Calculated properties

r2SCAN+rVV10 run on Al-substituted m-phase Hf0.5Zr0.5O2 (P21/c) with an Al cation fraction of 6.25% and a compensating O-vacancy fraction of 1.56%, epitaxially strained to the (001) plane of the polar phase at +1% biaxial strain, in its own lowest-energy orientation, single Hf15Zr15Al2O63 SQS (remark: not checked against measurements) finished: short lattice constant of the pseudocubic cell = 5.069 Å, intermediate-length cell edge in the pseudocubic setting = 5.156 Å, long-axis lattice parameter of the pseudocubic cell = 5.293 Å
LDA run on tetragonal (P42/nmc) ZrO2 with Ga on 6.25% of the cation sites and compensating vacancies on 1.56% of the O sites, clamped to the polar phase's (001) plane at -1% biaxial strain, in its own lowest orientation, one quasi-random Zr30Ga2O63 cell (remark: not checked against measurements) finished: short lattice constant of the pseudocubic cell = 4.957 Å, intermediate-length cell edge in the pseudocubic setting = 5.035 Å, long-axis lattice parameter of the pseudocubic cell = 5.145 Å
PBEsol run on HfO2 + 3.12 at.% Sr (cation basis), orthorhombic Pbca, antipolar, with 1.56% of O sites empty to balance the dopant charge, epitaxially strained to the (001) plane of the polar phase at +3% biaxial strain, in its own lowest-energy orientation, single Hf31SrO63 SQS (remark: not checked against measurements) finished: short lattice constant of the pseudocubic cell = 4.888 Å, intermediate-length cell edge in the pseudocubic setting = 5.174 Å, long-axis lattice parameter of the pseudocubic cell = 5.397 Å